LiCeClF4 (C2/m) / r2SCAN shifted to the HSE06 gap / refractive index at long wavelengths: 1.74 / electronic permittivity: 3.02 / refractive index at 589 nm: 1.86 / birefringence at long wavelengths: 0.285 / birefringence at 589 nm: 0.447 / onset of direct absorption at 1 per μm: 2.70 eV
Sr₂GdTaO₆ (C2/m, no. 12) / r2SCAN shifted to the HSE06 gap / refractive index at long wavelengths: 1.97 / electronic permittivity: 3.87 / refractive index at 589 nm: 2.00 / birefringence at long wavelengths: 0.021 / birefringence at 589 nm: 0.022 / Abbe number: 39
SrBiO₂Br (Cmcm, no. 63) / r²SCAN / bulk over shear modulus: 1.93 / longitudinal sound speed: 3.38 km/s / transverse sound speed: 1.87 km/s / mean sound speed: 2.08 km/s / Debye temperature: 224 K / minimum lattice thermal conductivity: 0.52 W/(m K)
Zr₄Ni₃Ir (Pmm2, no. 25) / r²SCAN / elastic constant (C11): 183 GPa / elastic constant (C12): 143 GPa / elastic constant (C13): 119 GPa / elastic constant (C22): 216 GPa / elastic constant (C23): 138 GPa / elastic constant (C33): 219 GPa
Bi(TeO₃)F (P2₁/m, no. 11) / r²SCAN / gap slope with pressure: -62.2 meV/GPa / calculated gap slope with log volume: 1.58 eV / calculated least direct gap slope with log volume: 2.68 eV / hydrostatic bulk modulus: 25.4 GPa
KSr(BH₄)₃ (Pna2₁, no. 33) / r²SCAN / elastic constant (C44): 6.8 GPa / elastic constant (C55): 10.1 GPa / elastic constant (C66): 6.4 GPa
Cu3GaSe4 (I-42m) / r²SCAN / nearest neighbours (Cu–Se): 2.38 Å / nearest neighbours (Ga–Se): 2.42 Å
Sc₂HfPt₃ (Immm, no. 71) / r²SCAN / formation energy: -1.3 eV per atom
AgBi₃O₆ (P2₁/c, no. 14) / r²SCAN / field gradient Vzz (Ag): -8.19 ×10²¹ V/m² / field gradient's asymmetry (Ag): 0.93
Sc₂HfRu₃ (P3̄m1, no. 164) / r²SCAN / electrons per atom (filled shells, Sc 3d): 1.8 / band centre from the Fermi level (filled shells, Sc 3d): -1.87 eV / electrons per atom (filled shells, Hf 5d): 2.9 / band centre from the Fermi level (filled shells, Hf 5d): -2.31 eV / electrons per atom (filled shells, Ru 4d): 7.5 / band centre from the Fermi level (filled shells, Ru 4d): -1.85 eV
Pt2AuZn8 (Immm) / r²SCAN / bulk modulus: 121 GPa
tetradymite-type Hf2PTe2 (R-3m) / r2SCAN+rVV10 / mean Bader charge (Hf): 1.75 e / mean Bader charge (P): -1.88 e / mean Bader charge (Te): -0.81 e
Sc₂Mn₁₂Si₇ (P6̄, no. 174) / r²SCAN / mean Bader basin volume (Sc): 11.1 Å³ / mean Bader basin volume (Mn): 12.5 Å³ / mean Bader basin volume (Si): 17.8 Å³
Tl2Pb2Te3 (C2/m) / r2SCAN+rVV10 / nearest neighbours (Pb–Te): 2.99 Å / nearest neighbours (Tl–Te): 3.19 Å
SmMg₂Cu₉ (P6₃/mmc, no. 194) / r²SCAN / bulk modulus: 111 GPa
Rb₂Pb₂Ge₂O₇ (P3̄m1, no. 164) / r²SCAN / gap slope with pressure: -32.3 meV/GPa / calculated gap slope with log volume: 1.25 eV / calculated least direct gap slope with log volume: 0.52 eV / hydrostatic bulk modulus: 38.9 GPa